DFT results

crystal	symmetry	method	result
Al2 Ce5 Ru3	No. 146	r²SCAN	nearest neighbours (Ce–Ru) 2.41 Å; nearest neighbours (Ru–Al) 2.55 Å
Be1 La2 O5 Sr1	No. 33	r²SCAN	nearest neighbours (Be–O) 1.62 Å; nearest neighbours (La–O) 2.40 Å; nearest neighbours (Sr–O) 2.57 Å
Li2 O7 P2 Sn1	No. 2	r²SCAN	nearest neighbours (P–O) 1.50 Å; nearest neighbours (Li–O) 1.92 Å; nearest neighbours (Sn–O) 2.24 Å
Na4 O6 Sb1 Sc1	No. 5	r²SCAN	nearest neighbours (Sb–O) 2.01 Å; nearest neighbours (Sc–O) 2.13 Å; nearest neighbours (Na–O) 2.28 Å
CaMoSbO6	C2/c	r²SCAN+U	nearest neighbours (Mo–O) 1.92 Å; nearest neighbours (Sb–O) 1.95 Å; nearest neighbours (Ca–O) 2.37 Å
Ba1 In1 Sc1	No. 129	r²SCAN	nearest neighbours (Sc–In) 2.99 Å; nearest neighbours (Ba–In) 3.63 Å
F6 In1 V1 Zn1	No. 5	r²SCAN+U	nearest neighbours (V–F) 1.92 Å; nearest neighbours (Zn–F) 2.02 Å; nearest neighbours (In–F) 2.69 Å
Cl6 In1 Pu1 Tl1	No. 7	r²SCAN+U	nearest neighbours (Pu–Cl) 2.61 Å; nearest neighbours (In–Cl) 3.21 Å; nearest neighbours (Tl–Cl) 3.21 Å